Within PBEsol, ordered PbGe0.4Sn0.6 (space group Imm2) (-1% (010) biaxial strain) is found to have a D(E) averaged from about 0.2 eV below to about 0.2 eV above EF of 0.202 states/eV per atom, a total energy per atom referenced to zero strain of 1.464 meV/atom and an avg. in-plane stress (+ = tension) of -0.611 GPa. Within MACE-MPA-0 (machine-learned potential), Sc10MnRu (space group P-1) is found to have a modulus of rigidity (Hill average) of 24.69 GPa, an E_Hill of 63.70 GPa, a Poisson's ratio (Voigt–Reuss–Hill average) of 0.290, a polycrystalline longitudinal sound velocity of 4.713 km/s, a polycrystalline transverse sound velocity of 2.562 km/s and a θD^el of 302.4 K. divanadium nitride (space group I4_1/amd) was studied in r2SCAN, where its D(E) averaged from about 0.2 eV below to about 0.2 eV above EF equals 0.875 states/eV per atom. CaCl4Sn (space group C2/m) was studied in RS-DDH, where its calculated electronic band gap equals 4.7 eV. LaNbS4 (space group I4_1/a) was studied in PBEsol, where its formation enthalpy equals -1.3 eV atom⁻¹. C10H10I4N2Pt (space group C2/m) was studied in HSE06+D3(BJ), where its me* equals 3.02 mₑ. lead orthogermanate (space group Pnma) was studied in SevenNet-0 (machine-learned potential), where its lowest q = 0 optical phonon frequency ν_opt (minus sign if imaginary) equals -71.95 cm^-1. lithium iron(III) oxide (space group I4_1/amd) (spin-parallel state) was studied in r2SCAN (remark: doubtful), where its volume per atom equals 9 Å3/atom.